{"formula": "ZnNi₃Ti₂", "sg": "P3̄m1, No. 164", "case": "(101̄0) surface plane, spin polarization neglected", "xc": "GGA-PBEsol", "WF [eV]": 4.29}
{"formula": "Sn₃Mg₄Rb", "sg": "P4/mmm, No. 123", "case": "(1 0 2) surface plane", "xc": "r²SCAN", "surface energy σ [J/m^2]": 0.53}
{"formula": "Mo₄N₃", "sg": "Imm2, No. 44", "xc": "r²SCAN", "magnetic moment per atom [μB/atom]": 0.00}
{"formula": "BaGdPd2P2", "sg": "P63/mmc", "case": "(11-28) surface", "xc": "r²SCAN", "surface energy σ [J/m^2]": 0.99}